DFT results

Within DFT-PBE, the neutral Vac_Mg defect (site 2 of 2) in ordered Mg0.75Cd0.25F2 (No. 10) (24-atom supercell, elemental reference states) (remark: doubtful: it includes the strain energy of another functional's geometry) is found to have an E_form of 12.86 eV.
Within DFT-PBE, a (100) slab of orthorhombic NiGe (thickness t = 10.8 Å) is found to have a surface energy σ of 1.70 J/m².
In experiments on bulk InSe (rhombohedral, R3m), the smallest direct gap is 1.35 eV. A sheet of InSe (No. 160) (3L) was studied in rev-vdW-DF2, where its calculated minimum vertical band gap equals 0.812 eV.
Within DFT-PBEsol, Ta3NbO10 (Cm) is found to have an atomic volume of 13.8 Å^3/atom.
Within DFT-r2SCAN, ordered Mg0.75Zn0.25S (No. 8) is found to have a crystal density of 2.536 g/cm³, a mean NN distance of 2.392 Å, a unit cell dimension a of 14.54 Å, a unit-cell parameter b of 3.962 Å, a lattice parameter c of 6.871 Å and an angle β between the conventional lattice vectors a and c of 118.1 °.
Within BLYP+D3(BJ), SnBeAs2 (No. 160) is found to have an atomic volume of 22.1 Å^3/atom.
Within DFT-HSE06, a sheet of ordered Sn0.5Ge0.5Se is found to have a calculated electronic band gap of 1.38 eV.
Within TPSS, SnSiGeC3 (No. 8) is found to have a harmonic average of the effective mass of holes over crystal directions of 0.418 mₑ.